Relaxed structures from a DFT study of interstitial C near the interface of nitrided SiO2 on the polar faces of 4H-SiC

They can include metastable forms and reference structures, such as a clean host or a free molecule. Learned potentials proposed many of the starting structures, and made any amorphous part.

A periodic cell (C84H3N13O62Si122, charge -2), relaxed in r2SCAN:
284
Lattice="11.0972 0 0 -0.4268 11.089 0 -0.4669 -0.38 26.8402" pbc="T T T"
C 7.984 0.702 0.552
C 2.041 2.06 0.69
C 6.354 6.503 0.726
C 3.293 7.275 0.683
C 0.222 7.936 0.664
C 10.14 2.931 0.795
N 5.011 1.373 0.925
C 1.223 5.048 0.861
N 8.376 8.782 0.882
N 5.408 9.561 0.859
N 2.456 10.244 0.936
N 10.546 10.964 0.893
N 7.097 3.598 0.974
N 4.199 4.28 0.971
N 9.253 5.817 1.009
Si 7.103 10.009 1.244
Si 1.583 0.326 1.338
Si 9.729 1.133 1.3
Si 3.76 2.583 1.349
Si 5.034 7.842 1.253
Si 2.002 8.541 1.318
Si 10.052 9.28 1.275
Si 6.686 1.893 1.355
Si 0.774 3.321 1.411
Si 8.783 4.123 1.424
Si 5.848 4.773 1.421
Si 2.95 5.509 1.421
Si 8.052 7.069 1.394
Si 4.146 10.754 1.356
Si -0.152 6.24 1.453
C 1.581 0.375 3.237
C 9.685 1.126 3.211
C 6.71 1.853 3.247
C 4.997 7.765 3.184
C 1.996 8.49 3.221
C 10.13 9.229 3.197
C 7.131 10.023 3.181
C 4.145 10.727 3.247
C 3.714 2.586 3.253
C 0.75 3.326 3.286
C 8.834 4.08 3.296
C 5.859 4.824 3.294
C 2.884 5.557 3.292
C -0.117 6.282 3.309
C 7.979 7.051 3.272
Si 6.702 8.291 3.849
Si 3.713 8.999 3.849
Si 8.843 10.478 3.836
Si 6.279 0.135 3.869
Si 3.289 0.864 3.879
Si 0.302 1.596 3.874
Si 8.409 2.347 3.88
Si 5.427 3.086 3.892
Si 2.457 3.822 3.906
Si 10.55 4.556 3.911
Si 7.56 5.322 3.911
Si 4.587 6.057 3.895
Si 1.593 6.781 3.894
Si 9.691 7.531 3.893
Si 0.725 9.735 3.858
C 8.84 10.474 5.749
C 6.279 0.132 5.777
C 3.292 0.868 5.781
C 0.303 1.602 5.773
C 8.416 2.345 5.78
C 5.434 3.089 5.786
C 2.45 3.829 5.794
C 10.552 4.563 5.796
C 7.56 5.318 5.798
C 4.582 6.058 5.789
C 1.59 6.785 5.792
C 9.691 7.531 5.786
C 6.697 8.276 5.764
C 3.714 8.997 5.766
C 0.73 9.731 5.764
Si 1.582 0.365 6.39
Si 9.693 1.104 6.386
Si 6.708 1.855 6.408
Si 3.728 2.595 6.405
Si 0.737 3.33 6.402
Si 8.835 4.079 6.4
Si 5.853 4.819 6.415
Si 2.877 5.558 6.409
Si -0.127 6.298 6.403
Si 7.98 7.045 6.411
Si 4.997 7.778 6.41
Si 2.009 8.508 6.411
Si 10.119 9.253 6.402
Si 7.131 9.992 6.397
Si 4.142 10.723 6.403
C 1.579 0.362 8.276
C 9.685 1.101 8.272
C 6.702 1.859 8.303
C 3.727 2.6 8.289
C 0.731 3.334 8.289
C 8.824 4.085 8.278
C 5.844 4.818 8.31
C 2.873 5.559 8.294
C -0.137 6.304 8.286
C 7.977 7.04 8.31
C 4.988 7.773 8.307
C 2.001 8.507 8.316
C 10.115 9.255 8.302
C 7.123 9.99 8.297
C 4.135 10.722 8.305
Si -0.123 -0.11 8.931
Si 7.98 0.625 8.932
Si 4.992 1.362 8.935
Si 2.027 2.076 8.886
Si 10.088 2.835 8.868
Si 7.126 3.589 8.935
Si 4.139 4.324 8.947
Si 1.159 5.093 8.894
Si 9.263 5.801 8.933
Si 6.267 6.543 8.944
Si 0.286 8.018 8.949
Si 8.407 8.768 8.937
Si 5.414 9.492 8.943
Si 2.424 10.232 8.948
Si 3.282 7.277 8.956
C 2.031 2.068 10.749
C 10.076 2.834 10.721
C -0.122 -0.1 10.84
C 7.977 0.63 10.83
C 4.982 1.364 10.831
C 7.128 3.595 10.832
C 1.156 5.106 10.76
C 9.262 5.798 10.841
C 6.264 6.543 10.844
C 8.402 8.776 10.834
C 5.401 9.481 10.845
C 4.136 4.327 10.86
C 3.269 7.269 10.867
C 0.267 8.016 10.861
C 2.411 10.227 10.861
Si 0.721 3.334 11.163
Si 9.696 1.142 11.443
Si 6.689 1.869 11.446
Si 7.98 7.045 11.446
Si 1.578 0.394 11.503
Si 3.692 2.597 11.465
Si 8.854 4.059 11.451
Si 5.855 4.819 11.487
Si 2.835 5.541 11.504
Si -0.131 6.277 11.502
Si 4.974 7.75 11.5
Si 1.971 8.495 11.492
Si 10.105 9.277 11.481
Si 7.105 9.998 11.458
Si 4.127 10.724 11.463
C 0.721 3.33 12.889
C 9.71 1.169 13.342
C 6.669 1.88 13.314
C 7.984 7.057 13.312
C 7.091 10.009 13.343
C 4.12 10.71 13.349
C 3.673 2.609 13.371
C 8.887 4.044 13.375
C 5.893 4.827 13.402
C 4.953 7.722 13.426
C 1.949 8.49 13.377
C 10.093 9.31 13.391
C 1.575 0.417 13.488
C 2.817 5.505 13.452
C -0.14 6.255 13.463
Si 0.342 1.836 13.91
Si 8.387 2.348 13.949
Si 2.203 3.734 13.907
Si -0.388 4.383 13.92
Si 7.65 5.329 13.941
Si 3.665 8.987 13.937
Si 6.233 0.16 13.958
Si 3.316 0.885 14.003
Si 5.407 3.12 14
Si 9.657 7.586 13.983
Si 6.684 8.266 13.98
Si 8.784 10.552 13.952
Si 4.55 5.961 14.082
Si 1.557 6.743 14.103
Si 0.695 9.75 14.078
C 0.722 3.295 15.211
H 6.695 8.261 15.46
O 3.603 0.96 15.626
O 8.361 2.164 15.585
O 7.943 5.461 15.553
O 3.458 8.961 15.558
O 8.525 10.724 15.58
N 6.261 0.403 15.696
O 4.594 5.688 15.725
N 9.469 7.794 15.695
N 5.351 3.088 15.751
N 0.699 9.454 15.825
N 1.621 6.829 15.88
Si 7.887 0.725 16.23
Si 5.013 1.458 16.317
H 0.708 3.268 16.3
Si 2.104 8.48 16.318
Si 8.954 6.338 16.469
O 10.341 5.477 16.725
Si 10.432 8.816 16.725
Si 5.01 4.47 16.756
Si 0.594 6.295 17.194
O 6.173 5.033 17.749
O 0.016 7.726 17.731
O 7.876 0.766 17.795
O 3.857 3.949 17.8
O 8.165 6.758 17.787
O 2.569 8.518 17.84
O 9.701 9.714 17.849
O 4.81 1.533 17.917
O 1.174 5.706 18.603
Si 6.917 6.164 18.634
O 0.26 0.642 18.828
Si 3.95 2.642 18.797
O 2.46 2.021 18.988
O 5.907 7.377 18.963
O 6.068 10.039 19.194
Si 9.923 10.516 19.247
Si 7.441 0.291 19.313
Si 2.476 8.907 19.397
O 2.1 10.474 19.463
Si 1.682 0.771 19.607
O 8.926 -0.19 19.829
Si 5.528 8.675 19.859
O 7.617 5.575 19.958
Si 0.73 6.423 20.034
O 3.928 8.707 20.047
O 8.024 2.575 20.087
O 10.2 6.336 20.147
O 1.428 7.892 20.104
C 6.852 1.701 20.232
O 4.511 2.979 20.248
O -0.425 9.816 20.553
Si 8.909 5.728 20.928
O 1.317 0.884 21.198
O 1.265 5.65 21.344
O 6.157 8.453 21.33
Si 5.505 2.388 21.483
Si 8.163 3.012 21.649
O 9.179 4.295 21.637
Si 0.172 10.648 21.837
O 5.383 0.853 22.127
O 8.52 6.756 22.102
O 6.672 3.385 22.171
O 7.502 10.493 22.249
O 8.837 1.877 22.608
O 4.256 2.894 22.722
Si 6.529 9.278 22.66
O 10.494 -0.1 22.833
O 1.277 9.906 22.777
Si 1.414 5.674 22.948
Si 8.97 0.334 23.049
O 2.039 4.267 23.354
O 2.401 6.861 23.429
O 5.227 9.79 23.447
Si 7.754 6.828 23.511
Si 5.22 0.252 23.588
O 6.485 5.829 23.631
O 0.019 5.97 23.722
O 7.285 8.341 23.712
Si 3.39 3.522 23.873
O 3.679 0.219 24
Si 2.002 10.331 24.175
O 8.628 0.031 24.627
O 4.305 4.629 24.683
O 8.751 6.572 24.727
O 4.6 7.289 24.729
O 6.124 0.922 24.795
Si 5.352 5.842 24.779
Si 3.001 7.481 24.783
O 2.504 8.997 24.926
O 2.691 2.529 25.012
O 1.454 0.117 25.127
Si 10.202 6.019 25.054
O -0.03 2.188 25.192
O 8.263 2.392 25.372
Si 7.581 0.892 25.52
O 9.967 4.472 25.491
Si 1.462 1.669 25.629
Si 9.745 2.905 25.814
O 2.533 6.652 26.114
O -0.238 7.122 26.095
O 6.173 5.841 26.182
H 0.811 4.671 26.611

A periodic cell (C84H3N13O62Si122, charge -1, net moment 1 μB), relaxed in r2SCAN:
284
Lattice="11.0972 0 0 -0.4268 11.089 0 -0.4669 -0.38 26.8402" pbc="T T T"
C 7.987 0.702 0.555
C 2.025 2.064 0.722
C 3.288 7.293 0.697
C 0.213 7.948 0.689
C 10.13 2.944 0.801
C 6.344 6.518 0.754
N 5.005 1.379 0.928
C 1.216 5.058 0.864
N 8.376 8.787 0.893
N 5.407 9.567 0.87
N 2.451 10.25 0.946
N 10.545 10.971 0.902
N 7.094 3.607 0.977
N 4.194 4.285 0.975
N 9.251 5.824 1.014
Si 9.729 1.139 1.31
Si 5.03 7.854 1.28
Si 1.996 8.551 1.338
Si 10.049 9.288 1.295
Si 7.105 10.011 1.257
Si 1.577 0.327 1.361
Si 6.684 1.9 1.357
Si 3.757 2.589 1.364
Si 0.763 3.334 1.429
Si 8.778 4.134 1.436
Si 5.844 4.778 1.434
Si 2.946 5.517 1.424
Si 8.051 7.077 1.407
Si 4.142 10.759 1.364
Si -0.156 6.249 1.467
C 9.687 1.131 3.216
C 6.712 1.855 3.248
C 4.997 7.771 3.2
C 1.996 8.495 3.234
C 10.129 9.235 3.211
C 7.132 10.026 3.189
C 1.581 0.377 3.252
C 3.716 2.59 3.261
C 0.748 3.332 3.296
C 8.833 4.085 3.303
C 5.858 4.827 3.302
C 2.884 5.562 3.294
C -0.117 6.285 3.319
C 7.982 7.055 3.282
C 4.146 10.731 3.252
Si 8.842 10.483 3.845
Si 6.28 0.137 3.877
Si 3.291 0.867 3.89
Si 0.303 1.601 3.885
Si 8.41 2.35 3.889
Si 5.43 3.088 3.899
Si 2.457 3.826 3.913
Si 10.549 4.559 3.922
Si 7.56 5.325 3.921
Si 4.586 6.06 3.904
Si 1.594 6.784 3.906
Si 9.693 7.535 3.905
Si 6.703 8.294 3.861
Si 3.714 9.004 3.863
Si 0.725 9.737 3.873
C 6.282 0.131 5.781
C 3.297 0.867 5.787
C 0.307 1.601 5.778
C 8.418 2.344 5.784
C 5.438 3.088 5.789
C 2.454 3.828 5.798
C 10.554 4.562 5.803
C 7.563 5.318 5.804
C 4.586 6.057 5.793
C 1.594 6.784 5.799
C 9.694 7.53 5.793
C 6.701 8.276 5.771
C 3.718 8.997 5.773
C 0.733 9.73 5.773
C 8.843 10.473 5.754
Si 1.588 0.364 6.396
Si 9.696 1.103 6.392
Si 6.713 1.853 6.414
Si 3.734 2.594 6.41
Si 0.742 3.328 6.407
Si 8.839 4.077 6.406
Si 5.858 4.817 6.421
Si 2.882 5.556 6.415
Si -0.122 6.297 6.41
Si 7.985 7.042 6.417
Si 5.001 7.777 6.416
Si 2.014 8.506 6.419
Si 10.124 9.251 6.409
Si 7.135 9.991 6.403
Si 4.147 10.723 6.41
C 1.591 0.357 8.277
C 9.697 1.096 8.272
C 6.713 1.854 8.305
C 3.739 2.595 8.29
C 0.743 3.328 8.289
C 8.834 4.08 8.28
C 5.855 4.812 8.311
C 2.885 5.553 8.295
C -0.126 6.298 8.287
C 7.988 7.034 8.311
C 4.999 7.767 8.309
C 2.013 8.502 8.318
C 10.127 9.25 8.303
C 7.134 9.985 8.298
C 4.146 10.718 8.308
Si -0.109 -0.115 8.932
Si 7.993 0.62 8.931
Si 5.004 1.357 8.939
Si 2.041 2.07 8.889
Si 10.101 2.829 8.867
Si 7.138 3.583 8.937
Si 1.171 5.085 8.893
Si 9.275 5.795 8.936
Si 6.279 6.537 8.947
Si 0.3 8.011 8.95
Si 8.419 8.761 8.938
Si 5.426 9.485 8.944
Si 4.151 4.318 8.95
Si 3.295 7.27 8.957
Si 2.436 10.226 8.952
C 10.095 2.826 10.716
C -0.101 -0.11 10.836
C 7.995 0.621 10.826
C 5 1.355 10.834
C 2.053 2.058 10.75
C 7.146 3.586 10.832
C 1.173 5.094 10.755
C 9.28 5.787 10.84
C 6.283 6.532 10.843
C 8.423 8.765 10.83
C 5.419 9.47 10.841
C 4.155 4.317 10.86
C 3.287 7.258 10.864
C 0.29 8.003 10.856
C 2.43 10.217 10.863
Si 0.74 3.323 11.159
Si 9.717 1.132 11.433
Si 6.709 1.861 11.446
Si 8.873 4.049 11.449
Si 7.998 7.035 11.444
Si 7.125 9.985 11.449
Si 1.598 0.383 11.504
Si 3.713 2.589 11.469
Si 5.874 4.809 11.489
Si 2.852 5.529 11.498
Si -0.112 6.264 11.498
Si 4.993 7.739 11.5
Si 1.992 8.483 11.492
Si 10.129 9.263 11.472
Si 4.147 10.713 11.462
C 0.743 3.316 12.883
C 9.737 1.154 13.325
C 6.694 1.868 13.311
C 8.008 7.043 13.308
C 7.116 9.992 13.327
C 4.144 10.696 13.347
C 3.699 2.598 13.376
C 8.91 4.029 13.372
C 5.915 4.815 13.402
C 2.831 5.49 13.434
C 4.975 7.706 13.423
C 1.976 8.473 13.375
C 10.127 9.289 13.373
C 1.602 0.403 13.492
C -0.118 6.239 13.454
Si 6.262 0.144 13.944
Si 0.367 1.822 13.902
Si 8.416 2.33 13.942
Si 2.223 3.721 13.9
Si -0.365 4.367 13.915
Si 7.674 5.316 13.94
Si 3.691 8.97 13.936
Si 8.821 10.527 13.913
Si 3.346 0.873 14.011
Si 5.435 3.109 14.008
Si 9.685 7.57 13.971
Si 6.708 8.252 13.975
Si 4.559 5.94 14.07
Si 1.578 6.723 14.099
Si 0.725 9.731 14.075
C 0.743 3.281 15.204
O 7.973 5.445 15.55
H 6.722 8.256 15.455
O 8.591 10.676 15.537
O 3.656 0.951 15.629
O 8.409 2.123 15.576
O 3.49 8.941 15.558
N 6.31 0.377 15.68
O 4.546 5.633 15.699
N 9.514 7.77 15.682
N 5.399 3.076 15.765
N 0.738 9.428 15.821
N 1.65 6.799 15.878
Si 7.949 0.668 16.181
Si 5.077 1.435 16.314
H 0.726 3.253 16.293
Si 2.139 8.448 16.313
Si 9.001 6.313 16.455
O 10.382 5.444 16.707
Si -0.624 8.786 16.715
Si 5.05 4.471 16.758
Si 0.625 6.262 17.196
O 8.011 0.55 17.731
O 6.131 5.23 17.687
O 0.048 7.694 17.728
O 8.252 6.763 17.781
O 2.602 8.463 17.838
O 4.877 1.447 17.92
O 3.964 3.9 17.857
O 9.773 9.692 17.853
O 1.168 5.672 18.628
Si 6.91 6.322 18.567
Si 4.041 2.562 18.787
O 5.98 7.634 18.765
O 0.29 0.641 18.853
O 2.534 1.994 18.997
O 7.17 2.964 18.97
Si 7.623 0.346 19.284
Si 9.999 10.471 19.253
Si 2.495 8.873 19.387
O 6.037 10.27 19.374
O 2.113 10.441 19.425
Si 1.731 0.75 19.599
Si 5.555 8.79 19.811
C 7.51 2.086 19.858
O 8.574 10.798 19.877
O 7.482 5.819 19.98
Si 0.701 6.406 20.044
O 3.957 8.733 20.038
O 1.453 7.856 20.107
O 10.167 6.311 20.153
O 4.619 2.802 20.265
O -0.35 9.799 20.573
Si 8.83 5.684 20.86
O 1.402 0.877 21.198
O 6.217 8.417 21.241
O 9.005 4.13 21.276
Si 7.969 2.869 21.45
O 1.217 5.665 21.399
Si 5.165 2.662 21.774
Si 0.192 10.68 21.841
O 6.538 3.474 22.036
O 5.47 1.116 22.184
O 8.559 6.543 22.2
O 7.511 10.486 22.209
O 8.633 1.883 22.588
Si 6.545 9.253 22.569
O 10.486 0.033 22.767
O 3.973 3.12 22.768
O 1.246 9.924 22.821
Si 8.941 0.363 23.02
Si 1.296 5.801 23.002
O 5.206 9.838 23.251
Si 5.252 0.282 23.546
Si 7.719 6.773 23.536
O 2.328 6.96 23.456
O 1.844 4.407 23.579
O 7.25 8.303 23.639
O 6.427 5.797 23.661
O -0.11 6.127 23.723
O 3.687 0.297 23.877
Si 3.197 3.683 24.049
Si 2.031 10.393 24.163
O 8.631 0.026 24.599
O 4.583 7.34 24.707
O 6.126 0.864 24.807
O 4.231 4.701 24.773
Si 5.315 5.895 24.819
O 8.646 6.591 24.828
Si 2.989 7.557 24.795
O 2.589 9.099 24.936
O 1.494 0.154 25.139
O 2.646 2.572 25.097
Si 10.124 6.065 25.09
O -0.056 2.186 25.212
O 8.251 2.382 25.377
Si 7.595 0.871 25.524
O 9.957 4.486 25.463
Si 1.42 1.678 25.686
Si 9.723 2.924 25.821
O 2.52 6.728 26.121
O -0.269 7.143 26.12
O 6.144 5.883 26.204
H 0.79 4.683 26.614

A periodic cell (C84H3N13O62Si122, charge -1, net moment 1 μB), relaxed in r2SCAN:
284
Lattice="11.0972 0 0 -0.4268 11.089 0 -0.4669 -0.38 26.8402" pbc="T T T"
C 7.985 0.703 0.562
C 2.045 2.062 0.689
C 6.354 6.503 0.723
C 3.293 7.276 0.682
C 0.223 7.937 0.662
C 10.143 2.93 0.797
N 5.013 1.373 0.928
C 1.223 5.051 0.86
N 8.379 8.782 0.882
N 5.411 9.562 0.863
N 2.458 10.246 0.935
N 10.548 10.966 0.893
N 7.101 3.599 0.976
N 4.201 4.28 0.968
N 9.254 5.818 1.01
Si 7.108 10.006 1.247
Si 1.586 0.327 1.335
Si 9.733 1.131 1.304
Si 3.763 2.585 1.349
Si 5.036 7.842 1.253
Si 2.003 8.544 1.315
Si 10.054 9.282 1.275
Si 6.686 1.896 1.357
Si 0.777 3.323 1.412
Si 8.785 4.127 1.423
Si 5.849 4.773 1.42
Si 2.952 5.508 1.419
Si 8.052 7.069 1.392
Si 4.146 10.754 1.353
Si -0.152 6.243 1.45
C 1.582 0.376 3.236
C 9.688 1.128 3.212
C 6.711 1.853 3.248
C 4.999 7.765 3.184
C 1.997 8.491 3.219
C 10.13 9.232 3.198
C 7.132 10.022 3.183
C 4.146 10.728 3.245
C 3.716 2.588 3.254
C 0.751 3.328 3.286
C 8.835 4.082 3.295
C 5.859 4.825 3.294
C 2.886 5.557 3.29
C -0.115 6.282 3.307
C 7.982 7.052 3.272
Si 8.841 10.48 3.837
Si 6.279 0.135 3.874
Si 3.289 0.865 3.882
Si 0.304 1.6 3.877
Si 8.41 2.347 3.886
Si 5.428 3.087 3.893
Si 2.456 3.823 3.907
Si 10.551 4.555 3.913
Si 7.559 5.323 3.913
Si 4.587 6.058 3.895
Si 1.594 6.781 3.898
Si 9.693 7.532 3.894
Si 6.701 8.291 3.851
Si 3.714 8.999 3.851
Si 0.726 9.735 3.859
C 8.836 10.474 5.748
C 6.275 0.133 5.778
C 3.289 0.869 5.781
C 0.3 1.603 5.773
C 8.411 2.346 5.781
C 5.43 3.09 5.786
C 2.446 3.83 5.794
C 10.548 4.564 5.796
C 7.556 5.319 5.798
C 4.579 6.059 5.788
C 1.586 6.786 5.792
C 9.687 7.532 5.786
C 6.693 8.277 5.765
C 3.71 8.998 5.765
C 0.726 9.732 5.764
Si 1.58 0.366 6.391
Si 9.689 1.105 6.388
Si 6.705 1.855 6.41
Si 3.725 2.596 6.406
Si 0.734 3.331 6.403
Si 8.832 4.08 6.402
Si 5.85 4.82 6.416
Si 2.874 5.559 6.41
Si -0.13 6.299 6.405
Si 7.977 7.045 6.411
Si 4.992 7.779 6.411
Si 2.006 8.508 6.413
Si 10.116 9.253 6.403
Si 7.127 9.993 6.399
Si 4.139 10.724 6.404
C 1.578 0.362 8.274
C 9.684 1.101 8.27
C 6.701 1.859 8.303
C 3.727 2.6 8.287
C 0.73 3.335 8.287
C 8.822 4.086 8.277
C 5.843 4.819 8.308
C 2.872 5.559 8.292
C -0.138 6.305 8.285
C 7.976 7.041 8.308
C 4.987 7.774 8.306
C 2 8.508 8.315
C 10.114 9.256 8.3
C 7.122 9.991 8.296
C 4.134 10.723 8.304
Si -0.123 -0.109 8.931
Si 7.98 0.626 8.931
Si 4.991 1.363 8.935
Si 2.027 2.077 8.886
Si 10.087 2.835 8.867
Si 7.125 3.59 8.935
Si 4.138 4.325 8.948
Si 1.158 5.093 8.893
Si 9.262 5.802 8.934
Si 6.266 6.544 8.944
Si 0.285 8.019 8.949
Si 8.406 8.769 8.937
Si 5.413 9.492 8.942
Si 2.423 10.232 8.949
Si 3.282 7.276 8.956
C 2.032 2.068 10.748
C 10.076 2.834 10.718
C -0.121 -0.1 10.838
C 7.978 0.631 10.829
C 4.982 1.364 10.831
C 7.129 3.595 10.831
C 1.156 5.107 10.758
C 9.262 5.799 10.84
C 6.265 6.543 10.842
C 8.403 8.777 10.833
C 5.402 9.482 10.843
C 4.137 4.327 10.859
C 3.269 7.269 10.866
C 0.268 8.016 10.86
C 2.411 10.228 10.861
Si 0.722 3.334 11.16
Si 9.697 1.142 11.441
Si 6.689 1.87 11.445
Si 8.855 4.061 11.448
Si 7.98 7.046 11.446
Si 1.577 0.393 11.502
Si 3.693 2.598 11.464
Si 5.855 4.82 11.487
Si 2.837 5.54 11.503
Si -0.131 6.277 11.501
Si 4.975 7.75 11.501
Si 1.972 8.496 11.492
Si 10.105 9.277 11.481
Si 7.106 9.998 11.457
Si 4.128 10.724 11.462
C 0.72 3.332 12.885
C 9.71 1.17 13.339
C 6.669 1.881 13.311
C 7.983 7.058 13.311
C 7.091 10.009 13.341
C 4.119 10.711 13.348
C 3.672 2.608 13.37
C 8.887 4.046 13.371
C 5.893 4.827 13.4
C 2.816 5.505 13.45
C 4.953 7.723 13.425
C 1.95 8.49 13.375
C 10.093 9.31 13.39
C 1.574 0.417 13.488
C -0.141 6.256 13.461
Si 0.343 1.839 13.906
Si 8.388 2.351 13.944
Si 2.2 3.735 13.903
Si -0.388 4.384 13.917
Si 7.65 5.33 13.941
Si 3.665 8.987 13.937
Si 8.784 10.552 13.949
Si 6.232 0.16 13.955
Si 3.315 0.885 14.007
Si 5.407 3.12 13.998
Si 9.656 7.586 13.984
Si 6.683 8.267 13.98
Si 4.55 5.962 14.081
Si 1.556 6.743 14.103
Si 0.695 9.749 14.078
C 0.72 3.297 15.207
H 6.694 8.265 15.46
O 3.603 0.959 15.629
O 8.362 2.169 15.58
O 7.943 5.461 15.552
O 3.459 8.963 15.557
O 8.527 10.726 15.578
N 6.262 0.403 15.692
N 5.349 3.086 15.748
O 4.592 5.686 15.723
N 9.468 7.795 15.696
N 0.701 9.454 15.825
N 1.621 6.829 15.878
Si 7.888 0.73 16.216
Si 5.014 1.457 16.315
H 0.706 3.269 16.296
Si 2.106 8.479 16.318
Si 8.952 6.339 16.47
O 10.339 5.478 16.724
Si 10.434 8.816 16.725
Si 5.006 4.467 16.752
Si 0.594 6.294 17.192
O 6.171 5.019 17.748
O 0.017 7.726 17.73
O 7.871 0.782 17.785
O 3.851 3.945 17.794
O 8.158 6.757 17.787
O 2.575 8.509 17.839
O 9.706 9.716 17.85
O 4.823 1.534 17.919
O 1.177 5.704 18.6
Si 6.915 6.151 18.631
O 0.241 0.651 18.849
Si 3.944 2.639 18.789
O 2.459 2.015 18.991
O 5.899 7.355 18.974
O 6.052 10.023 19.148
Si 7.438 0.252 19.271
Si 9.917 10.509 19.253
Si 2.472 8.904 19.394
O 2.086 10.47 19.45
Si 1.674 0.768 19.61
O 8.902 -0.222 19.822
Si 5.52 8.665 19.847
O 7.623 5.547 19.948
Si 0.733 6.421 20.029
O 10.203 6.333 20.139
O 1.425 7.892 20.104
O 3.924 8.712 20.05
C 6.851 1.685 20.22
O 8.041 2.488 20.162
O 4.531 2.968 20.234
O -0.438 9.816 20.563
Si 8.913 5.728 20.917
O 1.325 0.876 21.205
O 1.265 5.65 21.343
O 6.175 8.483 21.311
Si 5.483 2.397 21.501
O 9.19 4.297 21.637
Si 8.183 3.022 21.698
Si 0.172 10.644 21.844
O 5.408 0.867 22.149
O 8.515 6.754 22.089
O 6.676 3.372 22.174
O 7.496 10.533 22.258
Si 6.538 9.295 22.65
O 8.845 1.895 22.667
O 4.246 2.907 22.707
O 10.497 -0.093 22.842
O 1.273 9.897 22.783
Si 1.415 5.678 22.946
Si 8.979 0.341 23.078
O 2.036 4.27 23.358
O 2.405 6.862 23.429
O 5.23 9.786 23.442
Si 7.758 6.837 23.501
Si 5.224 0.244 23.6
O 6.486 5.842 23.625
O 0.02 5.972 23.722
O 7.303 8.356 23.693
Si 3.387 3.529 23.872
O 3.679 0.216 23.993
Si 2.002 10.328 24.176
O 8.635 0.023 24.651
O 4.313 4.629 24.676
O 8.752 6.578 24.72
O 4.602 7.293 24.738
O 6.123 0.909 24.813
Si 5.355 5.847 24.777
Si 3.003 7.482 24.783
O 2.506 8.998 24.933
O 2.698 2.529 25.009
Si 10.2 6.021 25.049
O 1.457 0.118 25.129
O -0.026 2.194 25.196
O 8.259 2.388 25.384
Si 7.581 0.888 25.532
O 9.96 4.474 25.491
Si 1.467 1.671 25.625
Si 9.744 2.906 25.813
O 2.535 6.651 26.115
O -0.241 7.121 26.096
O 6.176 5.838 26.182
H 0.81 4.673 26.611
